DFT results

CdCoO$_{2}$ (cadmium cobalt oxide) in P4/nmm | DFT (r2SCAN) (remark: not the ground state) | E$_{form}$ -1.03 eV/atom
intermetallic AgCu$_{3}$Zn$_{4}$ in P4/mmm | DFT (r2SCAN) | E$_{form}$ -0.06 eV/atom
TaGeSb in P4/nmm | SCAN (remark: doubtful: it includes the strain energy of another functional's geometry) | E$_{form}$ -0.19 eV/atom
La12Zn3Al in P4/mmm | PET-MAD-S 1.6 (machine-learned potential) | E$_{form}$ -0.13 eV/atom
Cd3PbS2Te2 in R3m | AM05 (remark: doubtful: it includes the strain energy of another functional's geometry) | E$_{form}$ -0.36 eV/atom
Sb$_{6}$S$_{2}$Se$_{2}$Te$_{5}$ in C2/m | rev-vdW-DF2 | E$_{form}$ -0.20 eV/atom
V4PbSiN2 in P2/m | PET-OMAD-S (machine-learned potential) | E$_{form}$ -0.68 eV/atom
intermetallic FeCo$_{3}$Al$_{4}$ in P4/mmm | WC (remark: doubtful: it includes the strain energy of another functional's geometry) | E$_{form}$ -0.56 eV/atom
Cs$_{2}$InBr$_{4}$Cl in I4mm | DFT-LDA (remark: doubtful: it includes the strain energy of another functional's geometry) | E$_{form}$ -1.65 eV/atom
intermetallic Fe$_{3}$CoPdNi in P3m1 | PET-OMat-S (machine-learned potential) | E$_{form}$ 0.02 eV/atom
In4AsSb3 in Pc | PET-OMat-S (machine-learned potential) | E$_{form}$ -0.13 eV/atom
Pb$_{4}$ZnS$_{4}$Te in I4/m | mBEEF (remark: doubtful: it includes the strain energy of another functional's geometry) | E$_{form}$ -0.44 eV/atom